DFT results

Ge2ClF3 in C222_1, #20
functional: r2SCAN+rVV10
net magnetization: 0.0 Bohr magnetons per atom

LiCdGa in P63/mmc
functional: r²SCAN
volume: 19 A^3/atom

La4O4Se3 in Amm2, #38
functional: r²SCAN
ratio of coherence conductivity κ_c to total lattice thermal conductivity κ_L at room temperature (BTE with the r2SCAN functional): 5 %
max-to-min anisotropy ratio of the phonon thermal conductivity at room temperature from r²SCAN BTE calculations: 2.15
minimum principal component of κ_ph(300 K) from the BTE at the r²SCAN level: 2.76 W/(m K)
mean phonon Γ/ω at room temperature (r2SCAN BTE): 1.8 %
κ_L along the highest-κ direction at room temperature (r2SCAN, BTE): 5.94 W/(m K)
thermal-conductivity-weighted median phonon mean free path at room temperature from r2SCAN BTE calculations: 25.6 nm

RbPtTl in P63/mmc
functional: a learned potential, on a structure that the potential relaxed and DFT didn't
V_MLIP (MLIP-relaxed geometry, not DFT-relaxed): 30.89 A^3/atom
E_f (MLIP energy and geometry, not DFT-relaxed): 0.014 eV/atom
MLIP energy above competing phases (MLIP-relaxed structure, no DFT relaxation): 141 meV per atom